Simulation summary

* Ti3Zn2O (space group P4132): r2SCAN magnitude of e²qQ/h at the Zn site 8.47 MHz, frequency of the uppermost Zn NQR line 2.54 MHz, V$_{zz}$ at the O nucleus 0.98 ×10²¹ V/m², O quadrupolar asymmetry parameter η$_Q$ 0.00, magnitude of e²qQ/h at the O site 0.604 MHz, frequency of the uppermost O NQR line 0.181 MHz
* Hf3ZrCo2 (space group Fmm2): r2SCAN magnitude of e²qQ/h at the Co site 22.1 MHz, frequency of the uppermost Co NQR line 4.73 MHz
* V$_3$Mg$_2$Cu$_2$KO$_{12}$ (space group C2/c, monoclinic): r2SCAN+U magnitude of e²qQ/h at the Mg site 5.76 MHz, frequency of the uppermost Mg NQR line 1.71 MHz
* Zn$_5$Zr$_2$Sc (space group I4/mmm, tetragonal): r2SCAN magnitude of e²qQ/h at the Zr site 11.6 MHz, frequency of the uppermost Zr NQR line 3.49 MHz
* IrScCa$_2$O$_6$ (space group C2/m, monoclinic): r2SCAN magnitude of e²qQ/h at the Sc site 5.61 MHz, frequency of the uppermost Sc NQR line 1.14 MHz
* Ga$_2$Pd$_2$CaBa (space group P$\bar{3}$m1, trigonal): r2SCAN magnitude of e²qQ/h at the Ca site 0.349 MHz, frequency of the uppermost Ca NQR line 0.075 MHz, V$_{zz}$ at the Pd nucleus 6.86 ×10²¹ V/m², Pd quadrupolar asymmetry parameter η$_Q$ 0.00, magnitude of e²qQ/h at the Pd site 110 MHz, frequency of the uppermost Pd NQR line 32.9 MHz
* CrNi2B4 (space group Immm): r2SCAN magnitude of e²qQ/h at the Ni site 16.3 MHz, frequency of the uppermost Ni NQR line 8.42 MHz
* Ga$_2$Cu$_2$ZrHf (space group P$\bar{6}$m2, hexagonal): r2SCAN magnitude of e²qQ/h at the Zr site 37.6 MHz, frequency of the uppermost Zr NQR line 11.3 MHz, V$_{zz}$ at the Cu nucleus -0.64 ×10²¹ V/m², Cu quadrupolar asymmetry parameter η$_Q$ 0.00, magnitude of e²qQ/h at the Cu site 3.42 MHz, frequency of the uppermost Cu NQR line 1.71 MHz